We ran optB88-vdW//r²SCAN+rVV10 on the reaction Mo(C6H6)2 → C12H11Mo* + H* (by C-H scission, on the surface's metal atoms) at a full inhibitor layer of butanethiol (bound by BuSH → C4H9S* + ½ H2; 5.6 per nm²), less one molecule per cell, on clean (100) surface of TiN (1.78 nm² of surface per supercell) (remark: not checked against measurements; a spectator ligand has slipped on or left its metal; a structure isn't fully relaxed; other bonds change too; the inhibitors move aside, over an unknown barrier; the reference layer relaxed to a lower form) and found that its ΔEr for forming the adsorbed products from the non-interacting reactants is 2.84 eV.

We ran rev-vdW-DF2 on SiMe2Cl2 adsorbed on Ir(111), with a quarter layer of O in fcc hollows (2×2) (coverage 0.98 per nm², reacted: split into SiC2H6Cl (on Ir and O) and Cl (on Ir), 1 Si-Cl bond opened) (remark: not checked against measurements; other products may be lower) and found that its reaction energy for chemisorption from the gas, with reaction at the surface (negative = exothermic) is -1.74 eV.

When the reaction B-O + NH3 → B-NH2 + H-O of one molecule with one B-O bond in borophosphosilicate glass (BPSG) with 3 B and 2 P atoms per 14 Si atoms (Si28B6P4O75 cell) (one representative bond, r = 1.37 Å, attacked atom B (neighbors O ×3), leaving atom O (neighbors B ×1, Si ×1, bond angle 138°)) is calculated with transition-state theory on r²SCAN+rVV10 (remark: not checked against measurements; the glass is a bond-switching model; no tunnelling or back reaction), the lg A at 900 °C (prefactor A in s⁻¹, incl. ZPVE contribution) is 14.0.

When C on O's site next to a vacancy of O in β-Ga2O3 (space group C2/m) (in its lowest form at each charge) is calculated with HSE06 (remark: its two charges lie on unlike sites or axes; not checked against measurements), the charge-state transition level (+2/0) referenced to the VBM is 2.79 eV, the shift per unit pressure of the (+2/0) defect level measured from the valence band edge, ET − EV is 9 meV/GPa and the pressure coefficient of the energy separation from the (+2/0) level up to the CBM is 37 meV/GPa.

When the Ag(Ga) defect in indium gallium zinc oxide (space group #10) (Ga and Zn ordered in rows, charge 0, atom: O with 1 Ga at 1.95 Å, 1 Ag at 2.02 Å and 2 Zn at 2.06 Å, 2.0 Å from the defect) is calculated with r2SCAN, the ground-state q_Bader(O) is -1.11 e and the Δq_Bader(O) relative to the pristine bulk is 0.19 e.

When a Br atom (bonded to Al and 2 Ni of the surface) of reacted HBr (split into Br (on Al and Ni) and H (on Ni)) on bare NiAl (110) substrate (coverage 1.08 × 10¹⁴ cm⁻²) is calculated with RPBE ΔSCF on r²SCAN+rVV10 geometries (remark: not checked against measurements; other products may be lower), the Br 3d5/2 BE shift (after adding the work function of the surface without adsorbates, reference: Br attached to H in HBr vapor) is -3.45 eV.

When AlCl3 adsorbed on amorphous SiO2 with 4.1 OH per nm² (1.45 nm² cell, gas at 10 Pa) is calculated with transition-state theory on r²SCAN+rVV10 (remark: not checked against measurements; one patch of a glass that a learned potential made; the reference surface relaxed to a lower form; the slab has a lower form), the log10 of the fractional coverage of physisorbed or chemisorbed intact molecules in equilibrium with the gas at 250 °C, not counting reactions is 0.0.

We ran ωB97M-V//ωB97X-D3(BJ) on gaseous OsO2F (name: fluorodioxoosmium) and found that its energy change of the anion on relaxation from the neutral geometry is -0.27 eV.

When a tetragonal PbTiO3(001) thin film (space group P4mm) with platinum (001) top and bottom electrodes shorted together (17 cation planes thick, ending in PbO, fcc Pt strained to fit the film, abrupt single-domain model, with La in place of all the outermost cations at its top interface, polarized away from the top interface, planes counted from the interface that the polarization points away from) is calculated with r²SCAN+rVV10 (remark: not checked against measurements), the average cation Bader charge in cation layer 13 is 1.43 e, the average cation Bader charge in cation layer 14 is 2.29 e, the average cation Bader charge in cation layer 15 is 1.43 e, the average cation Bader charge in cation layer 16 is 2.29 e and the average cation Bader charge in cation layer 17 is 1.19 e.

When *CHCCHCCH → *CHCCHCC + *H over Ru(0001) is calculated with harmonic transition-state theory on r²SCAN+rVV10//rev-vdW-DF2 (remark: the same calculation in rev-vdW-DF2 missed its lab check on barriers), the log10 of the rate constant of the forward reaction in s⁻¹ at 200 °C is 5.3, the log10 of the rate constant of the forward reaction in s⁻¹ at 300 °C is 6.7, the log10 of the rate constant of the forward reaction in s⁻¹ at 400 °C is 7.7 and the log10 of the site-normalized backward rate constant in s⁻¹ at unit coverages, 300 °C is 6.0.

We ran LAK on interstitial O in a stack of amorphous Al2O3 between Mo(110) electrodes (3.3 Å inside the electrode from interface 1, 8.9×10¹³ per cm²) (remark: one site in one model; not checked against measurements) and found that its defect formation energy for electrons exchanged with the electrode Fermi level, with respect to O2 molecules is -0.68 eV.

We ran r²SCAN + SOC + Boltzmann transport with a constant mean free path on YPd5Al2 (space group #139) (structure optimized with r2SCAN) (remark: the same calculation in r2SCAN missed its lab check; the mean Hall coefficient's sign depends on the scattering that is assumed; so anisotropic that a polycrystal's value can lie far from the mean) and found that its ordinary RH at 295 K (H ∥ a, low-field limit, negative if electron-like) is 0.125 ×10⁻¹⁰ m³/C, its low-field ordinary Hall coefficient RH at 295 K for B ∥ c is 2.17 ×10⁻¹⁰ m³/C and its ordinary RH at 295 K (low-field limit, directional average, negative if electron-like) is 0.805 ×10⁻¹⁰ m³/C.

We ran rev-vdW-DF2 on surface decomposition of CH3CHCH2N(CH3)CH3* to CH3N(CH3)CH2CHCH2* + H* on the Al termination of θ-CuAl2(001) (remark: this method missed its lab check) and found that its transition-state energy relative to the adsorbed reactant is 1.50 eV.

When Mg-substituted ZnO in the zinc blende structure, with a Mg cation site fraction of 58.3% (zero stress, one Mg28Zn20O48 special quasirandom structure (SQS)) is calculated with r²SCAN+rVV10 (remark: not checked against measurements), the energy above the wurtzite phase is 40.7 meV per formula unit.

When iPr-dad adsorbed on Co/Si-terminated CoSi2(110) (iPr-dad: 1,4-diisopropyl-1,4-diazabutadiene) is calculated with rev-vdW-DF2 (remark: this method missed its lab check), the adsorption energy, with more negative values meaning stronger binding is -2.69 eV and the formation energy relative to CH4(g), NH3(g) and H2(g) is 5.60 eV.

When an O atom (bonded to 3 In and 1 Zn; 3.83 Å from the defect) at interstitial H (charge +1; as a hydroxyl; nearest metals Zn at 2.4 Å, In at 2.7 Å, In at 2.9 Å, In at 2.9 Å and In at 2.9 Å) in amorphous 5:1:3 indium-gallium-zinc oxide is calculated with r2SCAN (remark: such values missed their lab check; a learned potential made the glass; includes a lasting rearrangement of the glass), the ¹⁷O quadrupolar coupling constant C_Q is 2.83 MHz and the EFG asymmetry parameter η is 0.18.

We ran transition-state theory on optB88-vdW//r²SCAN+rVV10 on the reaction [C4H9S]* + InMe3 → Me* + [C4H9S]InMe2* (InMe3 = trimethylindium) at a full inhibitor layer of butanethiol (bound by BuSH → C4H9S* + ½ H2; 5.9 per nm²), less one molecule per cell, on bare Mo(110) (1.54 nm² cell, gas at 10 Pa) (remark: not checked against measurements; from a constrained structure, not a true saddle; other bonds change too; the product can fall back, so it assumes a further step that takes 1 s; the separated products may be too high; with estimated vibrations) and found that its log10(r_net / s⁻¹) per site at 150 °C, competing reactions neglected is -6.3, its log10(r_net / s⁻¹) per site at 250 °C, competing reactions neglected is -7.9 and its log10(r_net / s⁻¹) per site at 350 °C, competing reactions neglected is -9.0.

We ran ωB97M-V//ωB97X-D3(BJ) on the gas-phase dissociative ionization e⁻ + Si(nPr)(OMe)2 → Si(OMe)2⁺ + nPr + 2 e⁻ (remark: not checked against measurements) and found that its thermodynamic energy threshold E_thr at 0 K is 10.01 eV.

When the removal of one surface atom as SiCl4(g) on initially bare NiSi(010) surface (Pnma, shortest axis b) at an adsorbed Cl coverage of 7.1 nm⁻² (periodic surface cell, 1.13 nm² in area) is calculated with r²SCAN+rVV10 (remark: not checked against measurements; a rebuilt layer, which a real surface needn't reach; an upper bound; the starting surface has a lower form), the energy of removal at the most favourable site found, using surface ligands where any are needed is 2.80 eV.

We ran transition-state theory on r²SCAN+rVV10 on the reaction N-H* + HfCp2Cl2 → N-Hf(C5H5)2Cl* + HCl (HfCp2Cl2 = dichlorobis(cyclopentadienyl)hafnium) at a full inhibitor layer of acetic acid (bound by AcOH + NH2* → C2H3O2* + NH3; 4.3 per nm²), less one molecule per cell, on a-Si3N4 with an areal density of 4.3 per nm² for NH2 and 4.3 per nm² for NH (A = 1.16 nm², P = 10 Pa) (remark: not checked against measurements; a spectator ligand has slipped on or left its metal; its edge-sharing tetrahedra may be unusually reactive; one patch of a glass that a learned potential made; the slab has a lower form; with estimated vibrations) and found that its log10(r_net / s⁻¹) per site at 150 °C, competing reactions neglected is -26.3, its log10(r_net / s⁻¹) per site at 250 °C, competing reactions neglected is -21.8 and its log10(r_net / s⁻¹) per site at 350 °C, competing reactions neglected is -18.7.

We ran binary-encounter-Bethe (BEB) theory on Hartree-Fock orbitals with an ωB97M-V threshold on gaseous SeO2Br2 (name: dibromodioxoselenium) (remark: not checked against measurements) and found that its σ_ion (total, electron impact, 100 eV) is 11.8 Å², its σ_ion (total, electron impact, 200 eV) is 9.51 Å², its σ_ion (total, electron impact, 500 eV) is 5.64 Å² and its σ_ion (total, electron impact, 1000 eV) is 3.43 Å².

When the second intermediate in the aqueous cleavage of the Si-N bond of Si(NH2)3-NHSiH3 (a cluster model of silicon nitride) by HO2⁻ (keeping its O-O bond) (3 further explicit waters, etchant at 1 mol/L, associative path; at this point: adduct) is calculated with ωB97M-V/SMD//B3LYP-D4, the Si-N Wiberg bond order (bond to the leaving group) is 0.31, the IAO charge on the central Si atom is 1.70 e, the IAO atomic charge on the departing N atom is -0.98 e and the Wiberg bond index of the newly formed Si–O bond is 0.68.

When the gas-phase reaction RuI(CO)3⁻ → RuI(CO)2⁻ + CO is calculated with ωB97M-V//ωB97X-D3(BJ) (remark: not checked against measurements; unsure, as CCSD(T) disagrees), the D(0 K) is 1.34 eV.

When the N(i) defect in 3C-carborundum (space group #216) (1 × 10²⁰ cm⁻³ neutral defects, each with 1 unpaired spin) is calculated with HSE06 (partly with r²SCAN force constants) + T-matrix and Boltzmann transport (remark: the same calculation in r2SCAN missed its lab check; leaves out scattering by the defect's spin or reorientation; may not be converged in the phonon mesh; from a small supercell, whose images affect the defect strongly), the 200 K lattice thermal conductivity is 354 W/m-K, the 400 K lattice thermal conductivity is 192 W/m-K and the 600 K lattice thermal conductivity is 136 W/m-K.

We ran HISS on missing O atom near the interface of amorphous HfO2 with amorphous InGaZn4O7 (z = 2.0 Å into a-InGaZn4O7 (z = 0 at interface 2), bonding neighbors: 1 Ga, 1 In, 2 Zn) (remark: one site in one model; a metastable level in HSE06; the glass itself may hold the carrier; includes a wider rearrangement of the stack; not converged with the cell's size; the same calculation in HSE06 missed its lab check) and found that its defect level (+1/0) above EV of a-InGaZn4O7 is 2.44 eV.

When the ligand transfer F* + AlCl(CH3)2 → CH3* + AlFCl(CH3), which hands CH3 to a top Li atom (originally bonded to 5 F) on LiF (100) surface (periodic surface cell, 1.18 nm² in area) is calculated with r²SCAN+rVV10 (remark: this method missed its lab check on barriers; a higher saddle may lie on the way; a lower path may exist), the reaction barrier with respect to the adsorbed reactant is 2.08 eV, the transition-state energy relative to the separated reactants is 0.63 eV, the ETS − E_products(ads) is 0.66 eV and the maximum energy climb along the path through desorption, from any state to a later one is 3.09 eV.

We ran optB88-vdW//rev-vdW-DF2 on bond scission in Mo(HCl)(NH)Cl* to give Mo(NH)Cl* and HCl* on a β-Mo2N(001) slab terminated by Mo and N atoms (remark: this method puts whole depositions too far uphill) and found that its reaction energy with each species adsorbed separately is -0.09 eV.

When oxygen vacancy near the Al2O3/GaN(0001) interface (amorphous Al2O3 on GaN(000-1) (N face), interface no. 2, 1.7 Å from the interface into the Al2O3, site with 3 Al nearest neighbours) is calculated with HSE06 (remark: one site in one model; a metastable level; a lower structure may be missing; this method missed its lab check; includes rebonding), the position of the vertical +2 → +1 level above the top of the valence band of GaN is 3.67 eV, the relaxation energy after the vertical transition from charge +2 to +1 is 1.01 eV, the position of the vertical +1 → +2 level above the top of the valence band of GaN is 0.63 eV, the relaxation energy after the vertical transition from charge +1 to +2 is 2.03 eV and the offset ΔQ of the potential energy minima in the configuration coordinate diagram, +2/+1 is 7.1 amu^½ Å.

We ran scalar-relativistic r²SCAN on the phosphorus–cadmium neutral-atom pair in isolation (pair potential normalized to the Coulomb repulsion of the bare nuclei, lowest electronic state obtained) (remark: not checked against measurements) and found that its screening function of the repulsive pair potential at 0.6 Å is 0.0447, its screening function of the repulsive pair potential at 0.7 Å is 0.0321, its screening function of the repulsive pair potential at 0.8 Å is 0.0224, its screening function of the repulsive pair potential at 0.9 Å is 0.0153, its screening function of the repulsive pair potential at 1 Å is 0.0106 and its screening function of the repulsive pair potential at 1.1 Å is 0.00742.

When interstitial N in OsAl (space group Pm-3m) (most stable site, N next to 2 Al and 4 Os, N taken from N2 gas) is calculated with PBEsol on rescaled r²SCAN geometries (remark: not checked against measurements), the dissolution energy neglecting zero-point vibrations is 0.92 eV and the E_sol incl. r2SCAN ZPE is 0.95 eV.

We ran optB88-vdW//rev-vdW-DF2 on the (113) surface of TiSi2 (space group Fddd) (outer planes as cut: Ti/Ti/Si/Si at depths of 0.0/0.6/0.8/1.4 Å, axes: 4.8 × 8.3 × 8.5 Å) (remark: not checked against measurements; in this method the crystal is unstable against its neighbouring phases) and found that its surface energy γ (at mid-range chemical potentials) is 2.57 J/m².

When the second transition state of Si-Ge bond rupture in the wet etching of SiGe by aqueous OH⁻ (cluster model SiH(GeH3)(SiH3)-GeH3) (3 further explicit waters, etchant at 1 mol/L, direct path with no adduct; at this point: H transfer) is calculated with B3LYP-D4/C-PCM, the Si(central)–Ge(leaving) bond length is 4.074 Å and the imaginary-mode frequency νi (magnitude) is 1353 cm^-1.